With optB88-vdW//rev-vdW-DF2, we obtain for RuCl4 adsorbed on Ru(0001) already carrying 11.8 H adatoms per square nanometre (lateral cell area: 1.02 nm²) (remark: the same calculation in rev-vdW-DF2 missed its lab check on clean surfaces; it may split as it lands) a change in E_ads with respect to the pristine surface (positive = less strongly bound) of 2.13 eV.